crystal & symmetry & system & functional & result \\
\hline
KNO2 & P21/c & - & HSE06 & shortest distance between two atoms 1.243 Å \\
ordered Hf0.5Ti0.5O2 & Pnc2 & neutral O vacancy defect (next to 1 Hf and 2 Ti), relative to the pure elements, supercell of 24 atoms & HSE06 & formation energy 6.21 eV \\
NaSO4 & P-1 & (001) surface plane, 17.3 Å thin film & r²SCAN+D3(BJ) & ionization energy 7.72 eV \\
RbLi2SbBr6 & R-3 & (10-10) surface, 7.9 Å film & PBEsol & ionization energy 6.31 eV \\